First-principles data

Calculations on a chlorine-for-selenium substitution (Cl$_\text{Se}$) (next to 2 Cu and 2 Rh) in monoclinic Cu$_{2}$RhSe$_{4}$ [P2/m] (1 in every 16 substituted) with PBEsol yield a ΔE$_{sub}$ of -0.1 eV.
With r2SCAN+rVV10, we obtain for a tin-for-silicon substitution (Sn$_\text{Si}$) (site 3 of 3) in monoclinic ordered PdGe$_{0.25}$Si$_{0.75}$ [Pm] (1 in every 12 substituted) a ΔE$_{sub}$ of 0.2 eV.
With PBEsol, we obtain for O substituting for N (site 2 of 2) in Hf5N4 [R-3m] (1 in 16) a ΔE$_{sub}$ of -0.9 eV.
With r2SCAN, we obtain for a copper-for-nickel substitution (Cu$_\text{Ni}$) in orthorhombic MgNiO$_{2}$ [Pmmm] (1 in every 8 substituted) a ΔE$_{sub}$ of 1.3 eV.
With r2SCAN, we obtain for a cesium-for-radium substitution (Cs$_\text{Ra}$) in cubic Ra$_{2}$YOsO$_{6}$ [Fm-3m] (1 in every 8 substituted) (remark: not the ground state; doubtful) a ΔE$_{sub}$ of 3.3 eV.
With PBEsol, we obtain for an indium-for-antimony substitution (In$_\text{Sb}$) in tetragonal YPd$_{6}$Sb [P4/mmm] (1 in every 4 substituted) a ΔE$_{sub}$ of -0.5 eV.
With PBEsol, we obtain for Be substituting for Mn (5-fold site) in Mn3N2 [I4/mmm] (1 in 24) a ΔE$_{sub}$ of -0.1 eV.
Calculations on a germanium-for-indium substitution (Ge$_\text{In}$) in tetragonal TaRu$_{2}$In [P4/mmm] (1 in every 8 substituted) with HSE06 (remark: doubtful: it includes the strain energy of another functional's geometry) yield a ΔE$_{sub}$ of 0.8 eV.